Computed values

Task: estimate the LAK with a full core hole on r2SCAN geometries result for an O atom (of a hydroxyl; neighbours In at 2.13 Å (which has 6 O), In at 2.16 Å (6 O); H at 0.985 Å; 0.98 Å from the defect) at interstitial H (charge +1; as a hydroxyl; nearest metals In at 2.5 Å, In at 2.6 Å, In at 2.7 Å, In at 2.7 Å and Ga at 3.2 Å) in amorphous In-Ga oxide (In:Ga = 2:1) (1 eV broadening, energy scale calibrated to ZnO's measured peak) (remark: such values missed their lab check; a learned potential made the glass).
Answer: O K-edge XANES onset energy at σ = 0.25 Mb 533.16 eV, O K-edge XAS centroid (528–548 eV) 539.33 eV and O K-edge absorption peak energy (single peak) 537.2 eV

Task: estimate the r2SCAN with half a core hole result for an O atom (of a hydroxyl; neighbours Zn at 2.03 Å (which has 4 O), Zn at 2.11 Å (5 O), In at 2.18 Å (6 O); H at 0.983 Å; 0.98 Å from the defect) at interstitial H (charge +1; as a hydroxyl; nearest metals In at 2.5 Å, Zn at 2.5 Å, Zn at 2.5 Å, Ga at 2.9 Å and In at 3.2 Å) in amorphous In-Ga-Zn oxide (In:Ga:Zn = 1:1:2) (1 eV broadening, energy scale calibrated to ZnO's measured peak) (remark: such values missed their lab check; a learned potential made the glass).
Answer: O K-edge XANES onset energy at σ = 0.25 Mb 533.89 eV, O K-edge XAS centroid (528–548 eV) 539.91 eV, photon energy of the 1st of 2 absorption maxima at the oxygen K edge 536.1 eV and energy of the 2nd of 2 maxima in the oxygen K-edge X-ray absorption spectrum 538.4 eV

Task: estimate the r2SCAN with a full core hole result for an O atom (neighbours Ga at 1.80 Å (which has 4 O), Zn at 1.92 Å (4 O), Ga at 1.93 Å (5 O)) in amorphous ternary oxide containing gallium and zinc in a mole ratio of 5 to 1 (sample 6, generated by quenching, no defect introduced, smeared by 1 eV, energy axis anchored to the peak position measured for ZnO) (remark: such values missed their lab check; a learned potential made the glass).
Answer: O K-edge XANES onset energy at σ = 0.25 Mb 532.80 eV, O K-edge XAS centroid (528–548 eV) 539.00 eV, photon energy of the 1st of 3 absorption maxima at the oxygen K edge 534.8 eV, energy of the 2nd of 3 maxima in the oxygen K-edge X-ray absorption spectrum 536.7 eV and O K-edge absorption peak energy (3rd of 3 peaks) 543.9 eV

Task: estimate the r2SCAN with half a core hole result for an O atom (neighbours Ga at 1.84 Å (which has 4 O), Zn at 2.11 Å (5 O), In at 2.18 Å (6 O), In at 2.20 Å (6 O)) in amorphous In-Ga-Zn oxide (In:Ga:Zn = 3:2:1) (defect-free, quenched sample 5, 1 eV broadening, energy scale calibrated to ZnO's measured peak) (remark: such values missed their lab check; a learned potential made the glass).
Answer: O K-edge XANES onset energy at σ = 0.25 Mb 532.15 eV, O K-edge XAS centroid (528–548 eV) 538.78 eV, photon energy of the 1st of 3 absorption maxima at the oxygen K edge 536.6 eV, energy of the 2nd of 3 maxima in the oxygen K-edge X-ray absorption spectrum 541.3 eV and O K-edge absorption peak energy (3rd of 3 peaks) 545.1 eV